First-principles data

formula & case & functional & remark & result \\
\hline
an O vacancy near the interface of orthorhombic HfO2(100) on amorphous Al2O3 & 1.9 Å into the amorphous Al2O3 from interface 2, at a site bonded to 3 Al & hybrid DFT (HSE06) & one site in one model & net spin moment (charge state +2) 0.00 μB; shortest distance across the vacancy, Al-Al (charge state +2) 4.22 Å \\
C_2O≡Si• near the interface of SiO$_{2}$ on 3C-SiC(001) & 0.8 Å into the 3C-SiC from interface 2 & hybrid DFT (HSE06) & one site in one model & net spin moment (charge state +1) 0.00 μB; length of the Si atom's shortest bond, to O (charge state +1) 1.611 Å; intrinsic atomic orbital (IAO) charge of the Si atom (charge state +1) 1.42 e \\
In on Al's site near the interface of Al2O3 on As-terminated In0.5Ga0.5As(001) & 0.2 Å into the amorphous Al2O3 from interface 1, the upper As-terminated (001) face of In0.5Ga0.5As against Al2O3, at a site bonded to 1 As + 4 O & hybrid DFT (HSE06) & one site in one model & net spin moment (charge state -1) 1 μB; length of the In atom's shortest bond, to O (charge state -1) 2.114 Å; intrinsic atomic orbital (IAO) charge of the In atom (charge state -1) 0.62 e; largest Hirshfeld spin of one atom, on As (charge state -1) 0.30 μB \\
near-interfacial H_i defect in an a-HfO$_{2}$/a-In$_{2}$O$_{3}$ stack & site in a-In$_{2}$O$_{3}$ at 0.9 Å from interface no. 1, bound to 1 O in the +1 state and to 1 In in the -1 state & hybrid DFT (HSE06) & one site in one model & net spin moment (charge state +1) 0.00 μB; length of the H atom's shortest bond, to O (charge state +1) 0.970 Å; intrinsic atomic orbital (IAO) charge of the H atom (charge state +1) 0.39 e \\
O vacancy with added 2 H near the interface of HfO2/SiO2 on Si(001) & a-SiO$_{2}$ region, 0.1 Å from interface 1 (top face of Si(001) facing SiO$_{2}$) & hybrid DFT (HSE06) & one site in one model; the passivant doesn't stay bonded at the defect & net spin moment (charge state +2) 0.00 μB \\
free-standing 2H-WS$_{2}$ monolayer containing Al_W beside V_S & - & hybrid DFT (HSE06) & may be a broken-symmetry spin state; such sites, shapes and spins missed their lab check & net spin moment (charge +1) 0.0 μB \\
an Al vacancy near the interface of pseudomorphic Al0.5Ga0.5N on GaN(0001) & 3.5 Å into the Al0.5Ga0.5N from interface 2, the N face, (000-1), of GaN against Al0.5Ga0.5N, at a site bonded to 4 N & hybrid DFT (HSE06) & one site in one model; the defect moves or rebonds away from this site & net spin moment (charge state +2) 1 μB; shortest distance across the vacancy, N-N (charge state +2) 1.42 Å; largest Hirshfeld spin of one atom, on N (charge state +2) 0.59 μB \\
nitrogen-vacancy–oxygen complex near the interface of Si$_{3}$N$_{4}$-capped polar GaN & 1.4 Å into the GaN from its (0001) gallium-face interface with Si$_{3}$N$_{4}$ (interface 1) & hybrid DFT (HSE06) & one site in one model & net spin moment (charge state +1) 0.00 μB; length of the O atom's shortest bond, to Ga (charge state +1) 1.988 Å; intrinsic atomic orbital (IAO) charge of the O atom (charge state +1) -0.71 e \\
SiO$_{2}$/Si(001) interface (model 2) & Si dangling bond (backed by three Si, a centre of the Pb family) with added H near the interface, in the silicon, 1.3 Å away from interface 2 & hybrid DFT (HSE06) & one site in one model & net spin moment (charge state 0) 0.00 μB \\
interstitial H near the interface of SiO$_{2}$ on Si$_{0.75}$Ge$_{0.25}$(110) strained to Si & 0.4 Å inside a-SiO$_{2}$ from interface 1, Si coordination number 1 (q = +1) and 1 (q = -1) & hybrid DFT (HSE06) & one site in one model; its rebonding leaves an atom further out short of a bond & net spin moment (charge state -1) 0.00 μB; length of the H atom's shortest bond, to Si (charge state -1) 1.506 Å; intrinsic atomic orbital (IAO) charge of the H atom (charge state -1) -0.15 e \\